Calculated properties

PBE+D3(BJ) gives ordered HfSe$_{1.5}$S$_{0.5}$ (P$\bar{3}$m1) an electron effective mass of 0.39 m₀.
GGA-PBEsol gives ordered Ga$_{0.5}$Al$_{0.5}$Sb (P3m1) a volume of 29 Å³ per atom.
revTPSS gives the rutile germanium dioxide(001) surface (P4$_2$/mnm) (4.3 Å thin film) (remark: doubtful: it includes the strain energy of another functional's geometry) a surface energy of 2.3 J m-2.
MACE-MPA-0+D3(BJ) (machine-learned potential) predicts that a neutral Se antisite on the S site (Se$_{S}$) in ordered InSe$_{0.75}$S$_{0.25}$ (P3m1) (32-atom supercell, referenced to the pure elements) has an E$_{form}$ of 0.1 eV.
HSEsol gives a two-dimensional structure of MnFeP$_2$Te$_6$ (remark: doubtful: this k-mesh is coarse for a metal) an E$_{vac}$ − E$_F$ of 5.0 eV.
rev-vdW-DF2 predicts that WSeTe (Pnnm) has an electron effective mass of 0.43 m₀.
GGA-PBE predicts that a sheet of Sn8Te3SSe4 (remark: doubtful: it includes the strain energy of another functional's geometry) has a ΔE$_{mix}$ vs. isostructural 2D Sn$_2$SSe and 2D Sn$_2$TeSe of 0.919 meV per atom.
GGA-PBEsol gives a neutral As monovacancy (V$_{As}$) (site 3 of 4) in ordered In$_{0.4}$Al$_{0.6}$As$_{0.8}$Sb$_{0.2}$ (R3m) (30-site supercell) a mean outward displacement of first-shell atoms from the defect site of -0.332 angstrom and a maximum host-atom displacement Δr$_{max}$ of 0.422 angstrom.